Calculated properties

At the r²SCAN level, In₃AlSb₄ (P-43m) shows a band gap at 300 K in r2SCAN+rVV10 of 0.48 eV.